Compound & Space group & Case & Method & Remark & Result \\
\hline
bare Mo(110) & - & F atom (bonded to 3 Mo of the surface) of adsorbed atomic F, coverage 0.89 per nm² & r2SCAN on r2SCAN+rVV10 geometries & - & net Bader charge of the fluorine atom in the ground state -0.75 e; Bader charge of F with the core hole (hole charge included) -0.09 e; adsorbate's uptake of Bader electrons in response to core ionisation (overstates the charge transfer) 0.34 \\
clean a-InGaZnO$_4$ slab & - & F atom (in C5HF6O2; bonded to C; one of 6 alike) of reacted hexafluoroacetylacetone (enol) (split into C5HF6O2 (on In and Zn) and H (on O)), coverage 0.86 × 10¹⁴ cm⁻² & r2SCAN on r2SCAN+rVV10 geometries & one small patch, and a learned potential made the glass; other products may be lower & net Bader charge of the fluorine atom in the ground state -0.65 e; Bader charge of F with the core hole (hole charge included) 0.07 e; adsorbate's uptake of Bader electrons in response to core ionisation (overstates the charge transfer) 0.13; range of initial-state F 1s core-level shifts among like atoms (max − min) 0.38 eV \\
surface-fluorinated ($\bar{1}$11)-oriented monoclinic HfO$_2$ (fluorine areal density 18.3 nm⁻²) & - & surface F atom (bonded to Hf; 0.5 Å below the adsorbate-free surface's top heavy atom) beside intact adsorbed acetic acid, coverage 0.76 × 10¹⁴ cm⁻² & r2SCAN on r2SCAN+rVV10 geometries & the surface is metastable, as it has a lower form; a bond of the surface opens & net Bader charge of the fluorine atom in the ground state -0.68 e; Bader charge of F with the core hole (hole charge included) 0.04 e \\
wurtzite gallium(III) nitride & P6$_3$mc, hexagonal & F at the N position next to P at the N position, charge 0, atom: F with 3 Ga at 1.91 to 2.46 Å, part of the defect & r2SCAN & - & net Bader charge on F in the ground state -0.83 e \\
bare (100) face of TiN & - & F atom (in C5H2F5O2; bonded to C; one of 4 alike) of reacted hexafluoroacetylacetone (enol) (split into C5H2F5O2 (on Ti) and F (on Ti)), coverage 0.86 × 10¹⁴ cm⁻² & r2SCAN on r2SCAN+rVV10 geometries & other products may be lower & net Bader charge of the fluorine atom in the ground state -0.67 e; Bader charge of F with the core hole (hole charge included) 0.03 e; adsorbate's uptake of Bader electrons in response to core ionisation (overstates the charge transfer) 0.50; range of initial-state F 1s core-level shifts among like atoms (max − min) 0.16 eV \\
clean (001) face of TiSi$_2$ in the C54 structure & - & F atom (in C4F5; bonded to C; F-C 1.33 Å) of reacted octafluorocyclobutane (split into F (on Ti), C4F5 (on Ti) and 2 × F (on Si and Ti)), coverage 0.64 × 10¹⁴ cm⁻² & r2SCAN on r2SCAN+rVV10 geometries & the thin slab distorts; the surface is metastable, as it has a lower form; other products may be lower & net Bader charge of the fluorine atom in the ground state -0.68 e; Bader charge of F with the core hole (hole charge included) 0.03 e; adsorbate's uptake of Bader electrons in response to core ionisation (overstates the charge transfer) 0.43 \\
hydroxylated α-Al2O3(0001), with 15.3 bridging OH per nm² & - & F atom (bonded to Hf; accepting an H bond from O; one of 3 alike) of intact adsorbed HfF4, coverage 0.73 per nm² & r2SCAN on r2SCAN+rVV10 geometries & - & net Bader charge of the fluorine atom in the ground state -0.74 e; Bader charge of F with the core hole (hole charge included) 0.02 e; adsorbate's uptake of Bader electrons in response to core ionisation (overstates the charge transfer) 0.14; range of initial-state F 1s core-level shifts among like atoms (max − min) 0.11 eV \\
Si(100)-(2×1), with one F on each dimer atom & - & surface F atom (bonded to Si, and to Zr of the adsorbate; level with the adsorbate-free surface's top heavy atom; one of 2 alike) beside reacted ZrCl4 (split into Cl3FZr (with F from the slab, on F) and Cl (on Si)), coverage 0.85 per nm² & r2SCAN on r2SCAN+rVV10 geometries & other products may be lower & net Bader charge of the fluorine atom in the ground state -0.87 e; Bader charge of F with the core hole (hole charge included) -0.09 e \\
bare (10$\bar{1}$0) face of AlN & - & F atom (bonded to Al of the surface) of reacted HF (split into F (on Al) and H (on N)), coverage 1.08 × 10¹⁴ cm⁻² & r2SCAN on r2SCAN+rVV10 geometries & other products may be lower & net Bader charge of the fluorine atom in the ground state -0.87 e; Bader charge of F with the core hole (hole charge included) -0.01 e; adsorbate's uptake of Bader electrons in response to core ionisation (overstates the charge transfer) 0.14 \\
α-quartz SiO2(0001) with 9.7 F per nm² & - & surface F atom (bonded to Si; 0.9 Å below the surface's top heavy atom; one of 7 alike) & r2SCAN on r2SCAN+rVV10 geometries & - & net Bader charge of the fluorine atom in the ground state -0.83 e; Bader charge of F with the core hole (hole charge included) 0.00 e \\
bare CoSi2(111), ending in a Si-Co-Si trilayer & - & F atom (bonded to Si of the surface; one of 3 alike) of reacted NF3 (split into N (on Co and Si) and 3 × F (on Si)), coverage 0.91 per nm² & r2SCAN on r2SCAN+rVV10 geometries & other products may be lower & net Bader charge of the fluorine atom in the ground state -0.85 e; Bader charge of F with the core hole (hole charge included) -0.08 e; adsorbate's uptake of Bader electrons in response to core ionisation (overstates the charge transfer) 0.27; range of initial-state F 1s core-level shifts among like atoms (max − min) 0.13 eV \\
pristine Ru(0001) & - & F atom (in F4W; bonded to W; one of 2 alike) of the adsorbed product of the step WF5* → WF4* + F* (earlier: WF6 dissociates at its bond to F), coverage 0.99 × 10¹⁴ cm⁻² & r2SCAN on r2SCAN+rVV10 geometries & the product may have lower forms & net Bader charge of the fluorine atom in the ground state -0.61 e; Bader charge of F with the core hole (hole charge included) 0.02 e; adsorbate's uptake of Bader electrons in response to core ionisation (overstates the charge transfer) 0.80 \\
hydroxylated wz-ZnO(0001) (5.6 μ-OH nm⁻²) & - & F atom (bonded to Zn of the surface; accepting 2 H bonds from O) of reacted HF (split into F (on Zn) and H (on O)), coverage 0.92 × 10¹⁴ cm⁻² & r2SCAN on r2SCAN+rVV10 geometries & the slab has an unscreened polarization field; other products may be lower & net Bader charge of the fluorine atom in the ground state -0.79 e; Bader charge of F with the core hole (hole charge included) -0.02 e; adsorbate's uptake of Bader electrons in response to core ionisation (overstates the charge transfer) 0.23 \\
fluorinated anatase TiO2(101), with 5.2 terminal F and 5.2 bridging F per nm² & - & surface F atom (bonded to 2 Ti; 1.1 Å below the surface's top heavy atom; one of 6 alike) & r2SCAN on r2SCAN+rVV10 geometries & - & net Bader charge of the fluorine atom in the ground state -0.69 e; Bader charge of F with the core hole (hole charge included) 0.01 e \\
copper dialuminide & I4/mcm, tetragonal & F-O interstitial pair, θ-phase supercell with 96 sites, d(F–O) = 2.94 Å, no host neighbors in common, F–Al CN = 2, O–Al CN = 4 & r2SCAN & leaves out electrons at density maxima between the atoms & net Bader charge of fluorine -1.02 e; net Bader charge of oxygen -1.81 e \\
bare m-ZrO$_2$($\bar{1}$11) surface & - & F atom (bonded to 2 Zr of the surface) of reacted XeF2 (split into Xe (on Zr) and 2 × F (on Zr)), coverage 0.75 × 10¹⁴ cm⁻² & r2SCAN on r2SCAN+rVV10 geometries & other products may be lower & net Bader charge of the fluorine atom in the ground state -0.77 e; Bader charge of F with the core hole (hole charge included) -0.01 e; adsorbate's uptake of Bader electrons in response to core ionisation (overstates the charge transfer) 0.22 \\